Ca4TeSeF4 in Cmmm | WC (remark: doubtful: it includes the strain energy of another functional's geometry) | energy of mixing from Ca2TeF2 and Ca2SeF2 in the I4/mmm structure 8.544 meV/atom